Simulation summary

| compound | space group | method | total magnetic moment per atom [μB per atom] |
|---|---|---|---|
| NiGe2O6 | P4_2/mnm, no. 136 | r²SCAN | 0.00 |
| Mg2TiVWN5 | P6_3mc, no. 186 | r²SCAN | 0.00 |